First-principles data

r2SCAN+rVV10 gives hexagonal CoMo3P4 [P-6m2] a formation energy of -0.68 eV per atom.

r2SCAN gives CaF2-type NiSi2 a magnetic moment of 0.00 μB per atom.

r2SCAN predicts that trigonal Sr6Ge [P-31m] has a volume of 52.3 Å³ per atom.

r2SCAN+rVV10 gives orthorhombic Eu2CsF7 [Cmmm] a density of 5.09 g/cm³, an energy above competing phases of 71 meV/atom and a cohesive energy of 4.97 eV/atom.

r2SCAN gives the (14-50) face of rhombohedral Rh6CoFe7 [R-3] a work function of 4.73 eV.

r2SCAN+rVV10 predicts that orthorhombic MoNa3O4F [Pnma] has a volume of 14.4 Å³ per atom.

r2SCAN predicts that hexagonal Mg4Na [P-6] has a magnetic moment of 0.00 μB per atom.

QSGW gives Hf2N2S [Immm] a least direct gap by QSGW of 3.99 eV.

r2SCAN+rVV10 gives orthorhombic MoSn2O7 [Ibam] a calculated band gap of 2.15 eV.

r2SCAN gives cubic CoTe [F-43m] a density of 5.90 g/cm³ and a cohesive energy of 3.49 eV/atom. When CoTe (B8, P63/mmc) is measured, the density is 8.77 g/cm³.

r2SCAN+rVV10 gives tetragonal FeLiSe2 [I-42d] a formation energy of -0.76 eV per atom.

r2SCAN+rVV10 predicts that the (010) face of monoclinic CuAg3TeS [P2_1] (remark: perhaps lowered by a distortion) has a surface energy of 0.37 J/m².

r2SCAN+rVV10 predicts that orthorhombic YSe2F [Cmcm] has a volume of 21.0 Å³ per atom.

r2SCAN predicts that LaHfNbO5 [Pbam] has a volume of 13.7 Å³ per atom.

r2SCAN gives rhombohedral Ru3TiSr5BaSbO18 [R3] a twist of the spin spiral of 158 ° per nm and a period of the spin spiral of 23 Å.

r2SCAN gives orthorhombic NiCuF7 [Imma] a formation energy of -1.59 eV per atom.